DFT results

| Compound | Space group | Case | Theory | Remark | Result |
|---|---|---|---|---|---|
| the reaction Hf(NH)I3* + H* → Hf(NH)I2* + HI* on Hf/N-terminated HfN(100) | - | - | rev-vdW-DF2 | this method missed its lab check; freeing the products takes more than this barrier; a reactant or product has no intact minimum | activation barrier from the separately adsorbed reactants 2.93 eV |
| wurtzite ZnO | P63mc | Cu on Zn's site next to S on O's site, in its lowest form at each charge | DFT-HSE06 | its two charges lie on unlike sites or axes; not checked against measurements | transition level above valence band (+2/+1) 0.47 eV; pressure coefficient of the transition level's height above the valence band (+2/+1) -64 meV/GPa; pressure coefficient of the transition level's depth below the conduction band (+2/+1) 81 meV/GPa |
| 2-atom Re cluster on the hydroxylated α-Al<sub>2</sub>O<sub>3</sub>(0001) surface (bridging OH density 15.3 nm⁻²) | - | lowest-energy isomer identified, without surface reaction | HSE06+D3(BJ)//r²SCAN+rVV10 | the same calculation in r2SCAN+rVV10 missed its lab check | binding energy per atom against isolated adatoms (positive if bound) 1.26 eV; energy to detach one atom as an isolated adatom 2.51 eV; binding energy per atom against free atoms (positive if bound) 2.07 eV |
| sinoite (disilicon dinitride oxide) | - | oxygen on the nitrogen site (ON), net spin moment: 1 μB for charge -2, 0 μB for charge -3 | DFT-r2SCAN | one charge is never the lowest (negative U); this method missed its lab check | transition level above valence band (-2/-3) 5.32 eV; transition level below conduction band (-2/-3) 0.31 eV |
| amorphous In-Ga-Zn oxide (In:Ga:Zn = 1:4:1) | - | O atom (bonded to 3 Ga; 2.85 Å from the defect) (the higher in shift of 2 such) at an O vacancy holding one H (charge +1; as H on metal; the missing O was bonded to 3 Ga; nearest metals Ga at 1.7 Å, Ga at 1.9 Å, Ga at 2.4 Å, Ga at 3.6 Å and Ga at 3.8 Å) | DFT-r2SCAN | not checked against measurements; a learned potential made the glass; without the cell's charged background, about 0.2 eV higher per unit of positive charge; with the core hole its sign may differ | initial-state O 1s binding-energy shift (relative to its element's mean in the defect-free film) 0.01 eV; initial-state O 1s binding-energy shift (relative to the same atom without the defect) 0.35 eV |
| the gas-phase abstraction Sn(CH3)4 + CF3 → Sn(CH2)(CH3)3 + CHF3 | - | - | ωB97M-V//ωB97X-D3(BJ) | this method missed its lab check on activation energies | activation enthalpy at 298 K (from separated reactants, doublet path) 32.6 kJ/mol |
| the aqueous cleavage of the Zr-O bond of Zr(OH)3-OZr(OH)3 (a cluster model of ZrO2) by H3PO4 | - | no further explicit waters, etchant at 1 mol/L, a path on which the metal first binds the new group | r²SCAN-D4/SMD//B3LYP-D4 | this method missed its lab check; includes the metal's uptake of water; the metal may hold too few waters; forms with a further bridge, which can be much lower, were left out | Gibbs energy of the reactant complex relative to the separated reactants (25 °C) -27.9 kJ/mol; Gibbs energy of the first intermediate relative to the separated reactants (with the bond whole and a new group other than water on the metal, 25 °C) -35.2 kJ/mol; Gibbs energy of the second intermediate relative to the separated reactants (with the bond whole and a new group other than water on the metal, 25 °C) -73.5 kJ/mol; Gibbs energy of the third transition state relative to the separated reactants (H transfer, 25 °C) -52.3 kJ/mol; Gibbs energy of the third intermediate relative to the separated reactants (with the bond whole and a new group other than water on the metal, 25 °C) -47.5 kJ/mol; Gibbs energy of the fourth transition state relative to the separated reactants (Zr-O forms, 25 °C) -43.3 kJ/mol |
| the aqueous cleavage of the Ge-Ge bond of GeH2(OH)-GeH3 (a cluster model of germanium) by acid hydrolysis with H3O⁺ | - | 3 further explicit waters, etchant at 1 mol/L, direct path with no adduct | LC-ωPBE-D3(BJ)/SMD//B3LYP-D4 | this method missed its lab check; probably too high, as the hydronium must stay beside the bond; ωB97M-V's barriers for Ge and SiGe are far above those from measured etch rates | Gibbs energy barrier at 25 °C (largest rise from the reactants or any minimum reached first) 194.6 kJ/mol; log10 of the Eyring rate per bond in s⁻¹ (25 °C, 1 mol/L of etchant) -21.3 |